DFT results

amorphous InGaZnO_x (In/Ga/Zn molar ratio 2/3/1), In atom (bonded to 5 O; to 6 O without the defect; 3.97 Å from the defect) at an O vacancy holding two H (charge 0; as two H on metals; the missing O was bonded to 1 In, 2 Ga and 1 Zn; nearest metals Ga at 2.0 Å, Ga at 2.2 Å, In at 2.3 Å, Zn at 2.8 Å and Ga at 3.4 Å)
functional: r2SCAN meta-GGA
remark: such values missed their lab check, which had only other elements; a learned potential made the glass; the sign means little, as η is near 1
¹¹⁵In NMR quadrupolar coupling parameter C_Q: 295 MHz
electric field gradient asymmetry parameter: 0.92

a-In-Ga-O (cation ratio In:Ga = 1:2), In atom (bonded to 6 O; 2.82 Å from the defect) at interstitial H (charge -1; as H on metal; nearest metals Ga at 1.6 Å, Ga at 2.2 Å, Ga at 2.6 Å, In at 2.8 Å and Ga at 3.1 Å)
functional: r2SCAN meta-GGA
remark: such values missed their lab check, which had only other elements; a learned potential made the glass; usually not the lowest form at this charge
¹¹⁵In NMR quadrupolar coupling parameter C_Q: 136 MHz
electric field gradient asymmetry parameter: 0.24

amorphous InGaZnO_x (In/Ga/Zn molar ratio 3/2/1), In atom (with a share of the trapped electrons; neighbours O at 2.15, 2.31, 2.32, 2.51, 2.55 and 2.65 Å; nearest metal In at 2.95 Å; 2.65 Å from the defect) at interstitial H (charge -1; as a hydroxyl; nearest metals Ga at 2.4 Å, Ga at 2.5 Å, Zn at 2.5 Å, In at 2.7 Å and In at 2.7 Å)
functional: r2SCAN meta-GGA
remark: such values missed their lab check, which had only other elements; a learned potential made the glass; it may ionize in a larger cell; metals trap two of the electrons, and in HSE06 such forms are almost never as stable as charge +1
¹¹⁵In NMR quadrupolar coupling parameter C_Q: 238 MHz
electric field gradient asymmetry parameter: 0.66

a-In-Ga-O (cation ratio In:Ga = 2:1), In atom (bonded to 5 O; to 6 O without the defect; 3.84 Å from the defect) at interstitial H (charge -1; as a hydroxyl; nearest metals In at 2.4 Å, In at 2.5 Å, In at 2.5 Å, In at 2.9 Å and Ga at 3.2 Å)
functional: r2SCAN meta-GGA
remark: such values missed their lab check, which had only other elements; a learned potential made the glass; it may ionize in a larger cell; metals trap two of the electrons, and in HSE06 such forms are almost never as stable as charge +1; includes a lasting rearrangement of the glass
¹¹⁵In NMR quadrupolar coupling parameter C_Q: 153 MHz
electric field gradient asymmetry parameter: 0.70

a-In-Ga-O (cation ratio In:Ga = 3:1), In atom (bonded to 5 O and 1 H; to 6 O without the defect; 2.22 Å from the defect) at an O vacancy holding two H (charge +2; as one H on metal and a hydroxyl; the missing O was bonded to 4 In; nearest metals In at 2.2 Å, In at 2.2 Å, In at 2.2 Å, In at 2.7 Å and In at 3.8 Å)
functional: r2SCAN meta-GGA
remark: such values missed their lab check, which had only other elements; a learned potential made the glass; the sign means little, as η is near 1
¹¹⁵In NMR quadrupolar coupling parameter C_Q: 141 MHz
electric field gradient asymmetry parameter: 0.91

a-In-Zn-O (cation ratio In:Zn = 5:1), In atom (bonded to 5 O at 2.04 to 2.23 Å), defect-free, quenched sample 4
functional: r2SCAN with semicore states
remark: such values missed their lab check, which had only other elements; a learned potential made the glass; the sign means little, as η is near 1
¹¹⁵In NMR quadrupolar coupling parameter C_Q: -346 MHz

amorphous InGaZnO_x (In/Ga/Zn molar ratio 4/1/1), In atom (bonded to 5 O; 2.65 Å from the defect) at an O vacancy (charge 0; the missing O was bonded to 4 In; nearest metals In at 2.0 Å, In at 2.1 Å, In at 2.5 Å, In at 2.7 Å and Ga at 3.4 Å)
functional: HSE06 on r2SCAN geometries
remark: such values missed their lab check, which had only other elements; a learned potential made the glass
¹¹⁵In NMR quadrupolar coupling parameter C_Q: -216 MHz

amorphous In-Ga-Zn oxide (In:Ga:Zn = 5:1:6), In atom (neighbours O at 2.04, 2.04, 2.06 and 2.06 Å; nearest metal Ga at 3.16 Å; 2.24 Å from the defect) at an O vacancy (charge +2; the missing O was bonded to 2 In and 2 Zn; nearest metals Zn at 2.2 Å, In at 2.2 Å, Zn at 2.6 Å, In at 2.6 Å and Ga at 3.3 Å)
functional: r2SCAN meta-GGA
remark: such values missed their lab check, which had only other elements; a learned potential made the glass
¹¹⁵In NMR quadrupolar coupling parameter C_Q: -73 MHz
electric field gradient asymmetry parameter: 0.26

a-In-Zn-O (cation ratio In:Zn = 2:1), In atom (bonded to 5 O at 2.10 to 2.19 Å), defect-free, quenched sample 3
functional: LAK on r2SCAN geometries
remark: such values missed their lab check, which had only other elements; a learned potential made the glass
¹¹⁵In NMR quadrupolar coupling parameter C_Q: -197 MHz

a-In2O3, In atom (bonded to 5 O at 2.08 to 2.19 Å), defect-free, quenched sample 6
functional: LAK on r2SCAN geometries
remark: such values missed their lab check, which had only other elements; a learned potential made the glass
¹¹⁵In NMR quadrupolar coupling parameter C_Q: 254 MHz

amorphous InGaZnO4, In atom (bonded to 5 O; 3.63 Å from the defect) at interstitial H (charge +1; as a hydroxyl; nearest metals In at 2.5 Å, Zn at 2.5 Å, Zn at 2.5 Å, Ga at 2.8 Å and Zn at 3.1 Å)
functional: LAK on r2SCAN geometries
remark: such values missed their lab check, which had only other elements; a learned potential made the glass
¹¹⁵In NMR quadrupolar coupling parameter C_Q: -179 MHz

amorphous InGaZnO_x (In/Ga/Zn molar ratio 3/1/1), In atom (bonded to 6 O; 3.58 Å from the defect) at interstitial H (charge -1; as H on metal; nearest metals In at 1.9 Å, In at 1.9 Å, Ga at 3.2 Å, Ga at 3.3 Å and Ga at 3.3 Å)
functional: LAK on r2SCAN geometries
remark: such values missed their lab check, which had only other elements; a learned potential made the glass; usually not the lowest form at this charge
¹¹⁵In NMR quadrupolar coupling parameter C_Q: 218 MHz

a-In-Zn-O (cation ratio In:Zn = 1:2), In atom (bonded to 4 O and 1 H; to 5 O without the defect; 2.33 Å from the defect) at an O vacancy holding one H (charge +1; as H on metal; the missing O was bonded to 2 In and 1 Zn; nearest metals Zn at 1.8 Å, In at 2.0 Å, In at 2.3 Å, In at 3.2 Å and Zn at 3.5 Å)
functional: r2SCAN meta-GGA
remark: such values missed their lab check, which had only other elements; a learned potential made the glass
¹¹⁵In NMR quadrupolar coupling parameter C_Q: 160 MHz
electric field gradient asymmetry parameter: 0.52

amorphous In-Ga-Zn oxide (In:Ga:Zn = 2:1:1), In atom (bonded to 5 O; to 6 O without the defect; 3.51 Å from the defect) at an O vacancy holding one H (charge +1; as H on metal; the missing O was bonded to 3 In; nearest metals In at 1.9 Å, In at 2.1 Å, In at 2.3 Å, In at 3.1 Å and Ga at 3.3 Å)
functional: r2SCAN meta-GGA
remark: such values missed their lab check, which had only other elements; a learned potential made the glass; the sign means little, as η is near 1
¹¹⁵In NMR quadrupolar coupling parameter C_Q: 151 MHz
electric field gradient asymmetry parameter: 0.94

a-In-Zn-O (cation ratio In:Zn = 1:5), In atom (bonded to 4 O and 1 H; to 4 O without the defect; 1.90 Å from the defect) at interstitial H (charge -1; as H on metal; nearest metals Zn at 1.7 Å, In at 1.9 Å, In at 2.8 Å, Zn at 2.8 Å and Zn at 2.9 Å)
functional: HSE06 on r2SCAN geometries
remark: such values missed their lab check, which had only other elements; a learned potential made the glass; usually not the lowest form at this charge
¹¹⁵In NMR quadrupolar coupling parameter C_Q: 182 MHz

a-In-Ga-O (cation ratio In:Ga = 1:1), In atom (bonded to 5 O; 3.81 Å from the defect) at an O vacancy (charge +2; the missing O was bonded to 3 Ga; nearest metals Ga at 2.2 Å, Ga at 2.2 Å, Ga at 2.8 Å, Ga at 2.9 Å and Ga at 3.5 Å)
functional: r2SCAN meta-GGA
remark: such values missed their lab check, which had only other elements; a learned potential made the glass; the sign means little, as η is near 1
¹¹⁵In NMR quadrupolar coupling parameter C_Q: 228 MHz
electric field gradient asymmetry parameter: 0.94

amorphous InGaZnO_x (In/Ga/Zn molar ratio 3/1/2), In atom (bonded to 5 O; 2.81 Å from the defect) at interstitial H (charge -1; as a hydroxyl; nearest metals Zn at 2.6 Å, In at 2.8 Å, Ga at 2.8 Å, In at 2.8 Å and Zn at 2.9 Å)
functional: r2SCAN meta-GGA
remark: such values missed their lab check, which had only other elements; a learned potential made the glass; it may ionize in a larger cell; metals trap two of the electrons, and in HSE06 such forms are almost never as stable as charge +1
¹¹⁵In NMR quadrupolar coupling parameter C_Q: 127 MHz
electric field gradient asymmetry parameter: 0.56

a-In-Zn-O (cation ratio In:Zn = 1:1), In atom (bonded to 6 O at 2.09 to 2.51 Å), defect-free, quenched sample 5
functional: r2SCAN with semicore states
remark: such values missed their lab check, which had only other elements; a learned potential made the glass
¹¹⁵In NMR quadrupolar coupling parameter C_Q: 273 MHz

amorphous InGaZnO_x (In/Ga/Zn molar ratio 10/1/1), In atom (bonded to 5 O; 3.59 Å from the defect) at an O vacancy (charge +2; the missing O was bonded to 2 In and 1 Ga; nearest metals Ga at 1.3 Å, In at 2.4 Å, In at 2.5 Å, Zn at 2.9 Å and In at 3.3 Å)
functional: r2SCAN meta-GGA
remark: such values missed their lab check, which had only other elements; a learned potential made the glass; includes a lasting rearrangement of the glass
¹¹⁵In NMR quadrupolar coupling parameter C_Q: 195 MHz
electric field gradient asymmetry parameter: 0.80

amorphous InGaZnO_x (In/Ga/Zn molar ratio 2/1/3), In atom (bonded to 5 O at 2.09 to 2.25 Å), defect-free, quenched sample 6
functional: r2SCAN with semicore states
remark: such values missed their lab check, which had only other elements; a learned potential made the glass
¹¹⁵In NMR quadrupolar coupling parameter C_Q: 131 MHz

amorphous InGaZnO_x (In/Ga/Zn molar ratio 5/1/3), In atom (bonded to 6 O at 2.05 to 2.51 Å), defect-free, quenched sample 5
functional: r2SCAN with semicore states
remark: such values missed their lab check, which had only other elements; a learned potential made the glass
¹¹⁵In NMR quadrupolar coupling parameter C_Q: 268 MHz